amorphous SiO2 surface with an OH density of 4.1 nm⁻², MoF6 adsorbed on a full inhibitor layer of (dimethylamino)trimethylsilane (bound by SiMe3(NMe2) + H* → SiC3H9* + C2H7N; 2.8 per nm²), less one molecule per cell,, surface cell area 1.45 nm², p = 10 Pa by transition-state theory on rev-vdW-DF2//r2SCAN+rVV10 (remark: not checked against measurements; one patch of a glass that a learned potential made; the slab has a lower form; with estimated vibrations) → log10 of the equilibrium fractional coverage by the intact molecule at 400 °C, ignoring reactions -9.9